Computed values

According to r²SCAN+rVV10, melt-quenched amorphous As$_{18}$Se$_{43}$S$_{39}$ (at.%) (remark: a learned potential made the glass) has a mass per unit volume of 3.472 g/cm3, a Young's modulus (Y) of 13.064 GPa, a mean number of nearest neighbours of 2.180, an average bond length of 2.288 Å and a formation energy E$_{f}$ of 0.044 eV atom⁻¹. According to r²SCAN+rVV10, melt-quenched amorphous (SiO$_{2}$)$_{0.857}$(P$_{2}$O$_{5}$)$_{0.08}$(Al$_{2}$O$_{3}$)$_{0.063}$ (remark: a learned potential made the glass) has a mass per unit volume of 2.272 g/cm3, a Young's modulus (Y) of 66.943 GPa, a mean cationic coordination number ⟨CN⟩ of 4.000, an average bond length of 1.622 Å and a formation energy E$_{f}$ of -2.880 eV atom⁻¹.